Calculated properties

formula & space group & case & theory & remark & result \\
\hline
TiGeO$_{4}$(100) surface & I-4m2 & 7.4 Å film & DFT (LDA) & - & ionization energy 7.54 eV \\
Ir4Ni & R-3m & - & vdW-DF & - & mean density of states in a window of roughly ±0.2 eV centred on E$_{F}$ 1.221 states/eV per atom \\
Zr$_{4}$Co$_{7}$Ge$_{6}$ (zirconium cobalt germanide) & Im-3m & Fe$_{\mathrm{Ge}}$ center, 1 in 12 & r2SCAN+rVV10 & - & mean density of states in a window of roughly ±0.4 eV centred on E$_{F}$ 0.480 states/eV per atom; spin polarisation of the electronic states near the Fermi level 22.31 %; net μ$_{spin}$ per cell 16 μB; max. atomic spin moment m$_{s}$ 3.069 μB \\
Ti$_{2}$CF$_{2}$ & - & V$_{\mathrm{C}}$[0] center in a sheet, 45-atom cell & DFT-PBEsol & - & mean density of states in a window of roughly ±0.4 eV centred on E$_{F}$ 0.407 states/eV per atom \\
Ta$_{3}$V$_{2}$N$_{5}$ (tantalum vanadium nitride) & P-6m2 & O$_{\mathrm{N}}$ center (site 1 of 3), 1 in 20 & DFT-r2SCAN & - & ΔE$_{sub}$ -1.13 eV \\
PtPd$_{2}$Te$_{6}$ (platinum palladium telluride) & P-3m1 & O$_{\mathrm{i}}$[0] center, 36-atom cell & DFT-PBEsol & - & mean density of states in a window of roughly ±0.4 eV centred on E$_{F}$ 0.427 states/eV per atom \\
Ba$_{2}$ScAsO$_{6}$ & Fm-3m & Ge$_{\mathrm{As}}$ center, 1 in 4 & DFT-r2SCAN & - & ΔE$_{sub}$ 0.39 eV \\
La$_{2}$TaN$_{3}$O & Immm & Ta$_{\mathrm{i}}$[0] center, 35-atom cell, from the pure elements & SevenNet-l3i5+D3(BJ) (machine-learned potential) & - & energy of formation 2.82 eV \\
wolframite-type NiMoO$_{4}$ & P2/c & Rh$_{\mathrm{Ni}}$ center, 1 in 4 & GAM & not the ground state; doubtful: it includes the strain energy of another functional's geometry & ΔE$_{sub}$ 0.67 eV \\
Zr$_{2}$PS$_{2}$ & R-3m & I$_{\mathrm{S}}$ center, 1 in 14 & rVV10 & - & mean density of states in a window of roughly ±0.4 eV centred on E$_{F}$ 0.349 states/eV per atom \\
TiRuAgAl & I-4m2 & - & r2SCAN+rVV10 & - & average volume per atom 15.0 Å^3/atom \\
Ta$_{2}$NbN$_{3}$ (tantalum niobium nitride) & P6$_{3}$/mmc & V$_{\mathrm{N}}$[0] center (next to 3 Nb and 3 Ta), 48-atom cell & SOGGA & - & mean density of states in a window of roughly ±0.4 eV centred on E$_{F}$ 0.309 states/eV per atom \\
MgMnCu$_{2}$S$_{4}$ (magnesium manganese copper sulfide) & I-42m & (100) face, 8.0 Å film & DFT-r2SCAN & - & max. atomic spin moment m$_{s}$ 4.158 μB \\
Sc$_{3}$Zn$_{4}$Si$_{2}$ (scandium zinc silicide) & P31m & Ge$_{\mathrm{Si}}$ center, 1 in 6 & DFT-PBEsol & - & ΔE$_{sub}$ -0.04 eV \\
Ag$_{2}$GaAlTe$_{4}$ (silver gallium aluminum telluride) & Fmm2 & - & DFT-HSE06 & - & unit cell dimension a 8.645 Å; lattice parameter b 8.647 Å; length of lattice vector c 13.19 Å; density ρ 5.543 g/cm^3; average nearest-neighbor distance ⟨d$_{NN}$⟩ 2.685 Å; mean separation ⟨d⟩ between silver and its 4 closest neighbors 2.783 Å \\
Ta-Nb-Pt compound TaNb$_{3}$Pt$_{8}$ & Immm & - & DFT-r2SCAN & - & mean separation ⟨d⟩ between niobium and its 10 closest neighbors 2.782 Å \\
GeBiSbTe4 & C2/m & - & GLLB-SC & - & m$_{h}$* (harmonic average over directions) 0.135 m0 \\
Pt5PdGe2Si & Amm2 & (010) surface, 22.8 Å film & DFT-HSE06 & doubtful: it includes the strain energy of another functional's geometry & surface energy σ 1.46 J/m² \\
Pb$_{8}$Te (lead telluride) & I4/mmm & (001) face, 7.5 Å film & DFT-HSE06 & doubtful: it includes the strain energy of another functional's geometry & surface energy σ 0.34 J/m² \\
Ti2Rh & I4/mmm & - & mBEEF & - & mean density of states in a window of roughly ±0.4 eV centred on E$_{F}$ 0.570 states/eV per atom \\
orthorhombic Cu$_{2}$GeSe$_{3}$ & - & Br$_{\mathrm{Se}}$ center (next to 2 Cu and 2 Ge), 1 in 15 & DFT-r2SCAN & - & mean density of states in a window of roughly ±0.4 eV centred on E$_{F}$ 0.262 states/eV per atom \\
Ga$_{2}$AlP$_{2}$As & Pmm2 & - & DFT-PBEsol & - & unit cell dimension a 3.905 Å; lattice parameter b 3.906 Å; length of lattice vector c 16.55 Å \\
Ba-Mg-Zn compound BaMg$_{6}$Zn$_{4}$ & P-6m2 & Cu$_{\mathrm{Zn}}$ center (8-fold site), 1 in 12 & DFT-PBEsol & - & mean density of states in a window of roughly ±0.4 eV centred on E$_{F}$ 0.432 states/eV per atom \\
GeBi$_{4}$STe$_{6}$ & P-3m1 & Cl$_{\mathrm{Te}}$ center (site 3 of 3), 1 in 18 & DFT-HSE06 & - & calculated largest energy gap near the Fermi level 0.743 eV; calculated energy separation between the highest filled and lowest empty states 0.000 eV \\